Simulation summary

Compound & Symmetry & Case & Method & Remark & Result \\
\hline
LuNaO8W2 & P2 & - & r2SCAN & - & clamped-ion permittivity ε∞ computed with the r2SCAN functional 4.13 \\
Sn2Y & Cmcm & - & r2SCAN & - & shear modulus μ 40 GPa; elastic modulus 100 GPa \\
Ag2Cs12S5 & Imm2 & - & PBE & - & density 3.23 g cm⁻³; energy relative to competing phases 42 meV per atom; cohesive energy 2.29 eV atom⁻¹ \\
MgS4Ta2 & C2/m & - & r2SCAN & - & total magnetic moment per atom 0.00 μB per atom \\
Cs2O3Ti & Cmcm & - & PBE & - & ΔEf -2.40 eV atom⁻¹ \\
In2Sn7 & R-3m & - & r2SCAN & - & computed energy band gap 0.00 eV \\
B2CoTi2 & P4/mbm & - & r2SCAN & - & total magnetic moment per atom 0.23 μB per atom \\
SbAsTe2I2 & Cm & - & r2SCAN+rVV10 & - & average volume per atom 33.8 Å³/atom \\
Ca2Co3NaO9 & P-3c1 & - & r2SCAN & the magnetic order is undecided & total magnetic moment per atom 0.55 μB per atom \\
Cu2Mg4TiO8 & I4/mmm & - & r2SCAN+rVV10 & the magnetic order is undecided & largest atomic magnetic moment 0.28 μB; magnetic polarization J 0.00 T; magnitude of the spin polarization at the Fermi level 0.0 %; energy by which FM order is favored over the best competing order -3 meV per magnetic atom \\
BeLi2O2 & Amm2 & - & r2SCAN+rVV10 & - & bulk modulus B 96 GPa \\
AgAlS2 & P3m1 & - & r2SCAN+rVV10 & - & total magnetic moment per atom 0.00 μB per atom \\
CsF6Mn2 & Imma & - & r2SCAN+U & - & density 3.97 g cm⁻³; energy relative to competing phases 0 meV per atom \\
HfMnO6Pb2 & Fm-3m & - & r2SCAN & - & ΔEf -2.22 eV atom⁻¹ \\
NiMnF4 & Cmmm & - & HSE06 & - & ΔEf -2.69 eV atom⁻¹ \\
Co4Fe5Ge3O16 & Pm & - & r2SCAN+U & - & density 5.56 g cm⁻³; energy relative to competing phases 8 meV per atom \\
IrSeBr & R-3 & - & r2SCAN+rVV10 & - & computed energy band gap 1.20 eV \\
LaMn2O6Y & R3 & start: HSE06 & spin-polarised G0W0@HSE06 & - & E(lowest unoccupied d) − E_CBM (G₀W₀/HSE06) 0.00 eV \\
BiFeIrO6 & P312 & - & r2SCAN+U & - & total magnetic moment per atom 0.00 μB per atom \\
KPRb2 & P63/mmc & - & HSE06 & - & total magnetic moment per atom 0.00 μB per atom \\
ZnFe5O8 & Pmma & - & r2SCAN+U & - & density 5.16 g cm⁻³; energy relative to competing phases 8 meV per atom \\
AlCoGa2Ru2 & P4/mmm & - & r2SCAN & - & total magnetic moment per atom 0.00 μB per atom \\
F6PdRu & R-3 & - & r2SCAN+rVV10 & - & average volume per atom 12.7 Å³/atom \\
LaYB8 & Cmmm & - & PBE & - & total magnetic moment per atom 0.00 μB per atom \\